First-principles data

## SnZn2GeO6 in R3, no. 146, (0001) biaxial strain, ε = -3%
HSE06@PBE results
calculated E_gap: 3.07 eV

## AgCl in Cmcm, on the lattice of InCl
LDA results
calculated E_gap: 0.84 eV
experiment: unstrained AgCl (phase not stated): band gap = 3.2 eV (50 K)